DFT results

the cesium silver lead bromide CsAgPb₂Br₆ (R3) was studied in r2SCAN+rVV10, where its formation enthalpy equals -1.08 eV atom⁻¹.
Within DFT (r2SCAN), the niobium chromium silicide NbCrSi (Pnma) is found to have a formation enthalpy of -0.49 eV atom⁻¹.
the potassium lanthanum copper selenide KLa₂CuSe₄ (Cmcm) was studied in r2SCAN+rVV10, where its formation enthalpy equals -1.81 eV atom⁻¹.
Within DFT (r2SCAN), the tantalum rhenium silicide TaReSi (Ima2) is found to have a formation enthalpy of -0.55 eV atom⁻¹.
Within DFT (r2SCAN), intermetallic Y₃Mg₃IrZn₂ (P6̄2m) is found to have a formation enthalpy of -0.41 eV atom⁻¹.
Within r2SCAN+rVV10, Bi2 Sb1 Se4 (C2/m) is found to have a formation enthalpy of -0.25 eV atom⁻¹.
Within DFT (r2SCAN), As2 La1 O2 Pd2 Pu1 (P4mm) is found to have a formation enthalpy of -1.94 eV atom⁻¹.
Within DFT (r2SCAN), intermetallic Ni₂Pt (I4₁/amd) is found to have a formation enthalpy of -0.10 eV atom⁻¹.